amorphous Si₃Te₅S₂ was studied in r2SCAN+rVV10 (remark: a learned potential made the glass; this method failed its lab check; its conductivities tend to be low), where its Allen–Feldman thermal conductivity κAF at T = 600 K equals 0.119 W/m-K.
Within r2SCAN+rVV10, amorphous Ta–Ti–O (24 at.% Ta, 5.3 at.% Ti and 70.7 at.% O) (remark: a learned potential made the glass; this method failed its lab check; its conductivities tend to be low) is found to have an Allen–Feldman thermal conductivity κAF at T = 600 K of 0.823 W/m-K.
amorphous Al–Hf–O–N (21.3 at.% Al, 16.1 at.% Hf, 59.5 at.% O and 3.1 at.% N) was studied in r2SCAN+rVV10 (remark: a learned potential made the glass; this method failed its lab check; its conductivities tend to be low), where its Allen–Feldman thermal conductivity κAF at T = 600 K equals 1.11 W/m-K.
Within r2SCAN+rVV10, amorphous Hf65Pb25Si10 oxide (remark: a learned potential made the glass; this method failed its lab check; its conductivities tend to be low) is found to have an Allen–Feldman thermal conductivity κAF at T = 600 K of 0.704 W/m-K.
amorphous SiC₁.₂₇₅N₀.₂₂₅ (ρ = 2.881 g/cm³) was studied in r2SCAN+rVV10 (remark: a learned potential made the glass; this method failed its lab check; its conductivities tend to be low), where its Allen–Feldman thermal conductivity κAF at T = 100 K equals 0.522 W/m-K, its Allen–Feldman thermal conductivity κAF at T = 150 K equals 0.848 W/m-K, its Allen–Feldman thermal conductivity κAF at T = 200 K equals 1.08 W/m-K, its Allen–Feldman thermal conductivity κAF at T = 250 K equals 1.25 W/m-K, its Allen–Feldman thermal conductivity κAF at T = 400 K equals 1.51 W/m-K and its Allen–Feldman thermal conductivity κAF at T = 500 K equals 1.58 W/m-K.
Within r2SCAN+rVV10, amorphous GaSbTeSe (atomic ratio Ga:Sb:Te:Se = 17:27:50:6) (remark: a learned potential made the glass; this method failed its lab check; its conductivities tend to be low) is found to have an Allen–Feldman thermal conductivity κAF at T = 100 K of 0.139 W/m-K, an Allen–Feldman thermal conductivity κAF at T = 150 K of 0.145 W/m-K, an Allen–Feldman thermal conductivity κAF at T = 200 K of 0.147 W/m-K, an Allen–Feldman thermal conductivity κAF at T = 250 K of 0.148 W/m-K, an Allen–Feldman thermal conductivity κAF at T = 400 K of 0.149 W/m-K and an Allen–Feldman thermal conductivity κAF at T = 500 K of 0.149 W/m-K.
Within r2SCAN+rVV10, amorphous Ge35As5Se60 (remark: a learned potential made the glass; this method failed its lab check; its conductivities tend to be low) is found to have an Allen–Feldman thermal conductivity κAF at T = 600 K of 0.166 W/m-K.
Within r2SCAN+rVV10, amorphous Ti–Bi–O (30.8 at.% Ti, 3 at.% Bi and 66.2 at.% O) (remark: a learned potential made the glass; this method failed its lab check; its conductivities tend to be low) is found to have an Allen–Feldman thermal conductivity κAF at T = 100 K of 0.470 W/m-K, an Allen–Feldman thermal conductivity κAF at T = 150 K of 0.705 W/m-K, an Allen–Feldman thermal conductivity κAF at T = 200 K of 0.879 W/m-K, an Allen–Feldman thermal conductivity κAF at T = 250 K of 1.00 W/m-K, an Allen–Feldman thermal conductivity κAF at T = 400 K of 1.20 W/m-K and an Allen–Feldman thermal conductivity κAF at T = 500 K of 1.26 W/m-K.
Within r2SCAN+rVV10, amorphous AsSeS (atomic ratio As:Se:S = 22:49:29) (remark: a learned potential made the glass; this method failed its lab check; its conductivities tend to be low) is found to have an Allen–Feldman thermal conductivity κAF at T = 600 K of 0.135 W/m-K.
amorphous Hf–Y–Al–Ti–O (19.1 at.% Hf, 8.5 at.% Y, 3.9 at.% Al, 3.9 at.% Ti and 64.6 at.% O) was studied in r2SCAN+rVV10 (remark: a learned potential made the glass; this method failed its lab check; its conductivities tend to be low), where its Allen–Feldman thermal conductivity κAF at T = 100 K equals 0.409 W/m-K, its Allen–Feldman thermal conductivity κAF at T = 150 K equals 0.574 W/m-K, its Allen–Feldman thermal conductivity κAF at T = 200 K equals 0.697 W/m-K, its Allen–Feldman thermal conductivity κAF at T = 250 K equals 0.787 W/m-K, its Allen–Feldman thermal conductivity κAF at T = 400 K equals 0.931 W/m-K and its Allen–Feldman thermal conductivity κAF at T = 500 K equals 0.976 W/m-K.
amorphous Hf–Ti–Zr–O (18 at.% Hf, 8 at.% Ti, 7.3 at.% Zr and 66.7 at.% O) was studied in r2SCAN+rVV10 (remark: a learned potential made the glass; this method failed its lab check; its conductivities tend to be low), where its Allen–Feldman thermal conductivity κAF at T = 100 K equals 0.405 W/m-K, its Allen–Feldman thermal conductivity κAF at T = 150 K equals 0.586 W/m-K, its Allen–Feldman thermal conductivity κAF at T = 200 K equals 0.725 W/m-K, its Allen–Feldman thermal conductivity κAF at T = 250 K equals 0.828 W/m-K, its Allen–Feldman thermal conductivity κAF at T = 400 K equals 0.994 W/m-K and its Allen–Feldman thermal conductivity κAF at T = 500 K equals 1.05 W/m-K.
Within r2SCAN+rVV10, amorphous Zr–Y–Ta–O (20.4 at.% Zr, 10.7 at.% Y, 3.5 at.% Ta and 65.5 at.% O) (remark: a learned potential made the glass; this method failed its lab check; its conductivities tend to be low) is found to have an Allen–Feldman thermal conductivity κAF at T = 100 K of 0.478 W/m-K, an Allen–Feldman thermal conductivity κAF at T = 150 K of 0.673 W/m-K, an Allen–Feldman thermal conductivity κAF at T = 200 K of 0.810 W/m-K, an Allen–Feldman thermal conductivity κAF at T = 250 K of 0.904 W/m-K, an Allen–Feldman thermal conductivity κAF at T = 400 K of 1.05 W/m-K and an Allen–Feldman thermal conductivity κAF at T = 500 K of 1.09 W/m-K.
amorphous Ti–Hf–O (26 at.% Ti, 7.3 at.% Hf and 66.7 at.% O) was studied in r2SCAN+rVV10 (remark: a learned potential made the glass; this method failed its lab check; its conductivities tend to be low), where its Allen–Feldman thermal conductivity κAF at T = 100 K equals 0.454 W/m-K, its Allen–Feldman thermal conductivity κAF at T = 150 K equals 0.683 W/m-K, its Allen–Feldman thermal conductivity κAF at T = 200 K equals 0.855 W/m-K, its Allen–Feldman thermal conductivity κAF at T = 250 K equals 0.981 W/m-K, its Allen–Feldman thermal conductivity κAF at T = 400 K equals 1.19 W/m-K and its Allen–Feldman thermal conductivity κAF at T = 500 K equals 1.25 W/m-K.
Within r2SCAN+rVV10, amorphous Ta–Zr–La–Te–O (5.2 at.% Ta, 4.9 at.% Zr, 1.6 at.% La, 20.9 at.% Te and 67.3 at.% O) (remark: a learned potential made the glass; this method failed its lab check; its conductivities tend to be low) is found to have an Allen–Feldman thermal conductivity κAF at T = 600 K of 0.633 W/m-K.
amorphous In53Ga18Zn15Sn14 oxide was studied in r2SCAN+rVV10 (remark: a learned potential made the glass; this method failed its lab check; its conductivities tend to be low), where its Allen–Feldman thermal conductivity κAF at T = 100 K equals 0.456 W/m-K, its Allen–Feldman thermal conductivity κAF at T = 150 K equals 0.601 W/m-K, its Allen–Feldman thermal conductivity κAF at T = 200 K equals 0.700 W/m-K, its Allen–Feldman thermal conductivity κAF at T = 250 K equals 0.768 W/m-K, its Allen–Feldman thermal conductivity κAF at T = 400 K equals 0.872 W/m-K and its Allen–Feldman thermal conductivity κAF at T = 500 K equals 0.903 W/m-K.
Within r2SCAN+rVV10, amorphous Sb8Ge5S50Te37 (remark: a learned potential made the glass; this method failed its lab check; its conductivities tend to be low) is found to have an Allen–Feldman thermal conductivity κAF at T = 100 K of 0.134 W/m-K, an Allen–Feldman thermal conductivity κAF at T = 150 K of 0.141 W/m-K, an Allen–Feldman thermal conductivity κAF at T = 200 K of 0.144 W/m-K, an Allen–Feldman thermal conductivity κAF at T = 250 K of 0.146 W/m-K, an Allen–Feldman thermal conductivity κAF at T = 400 K of 0.148 W/m-K and an Allen–Feldman thermal conductivity κAF at T = 500 K of 0.148 W/m-K.